First-principles data

tantalum rhodium boride (TaRh2B2) (P31, no. 144)
functional: r2SCAN, from the Fermi surface
⟨ωp⟩: 1.74 eV